DFT results

indium thorium bromide (In2ThBr6) (C2/c) | r2SCAN+rVV10 | formation enthalpy -1.4 eV atom⁻¹
barium yttrium indium selenide (Ba2YInSe5) (Cmc21) | r2SCAN | formation enthalpy -1.9 eV atom⁻¹
copper gallium bromide (CuGaBr4) (P-42c) | r2SCAN+rVV10 | formation enthalpy -0.8 eV atom⁻¹
Lu3Sb5O12 (I-43m) | r2SCANh | formation enthalpy -2.4 eV atom⁻¹